First-principles data

amorphous InGaZnO4 (cooled at 3 K/ps), Ga atom (bonded to 5 O; 3.70 Å from the defect) at an O vacancy holding one H (charge +1; as H on metal; the missing O was bonded to 2 Ga and 1 Zn; nearest metals Ga at 1.8 Å, Ga at 2.0 Å, Zn at 2.7 Å, Zn at 2.9 Å and Zn at 3.2 Å)
functional: LAK on r2SCAN geometries
remark: such values missed their lab check; a learned potential made the glass
quadrupole coupling C_Q of ⁷¹Ga: 18.0 MHz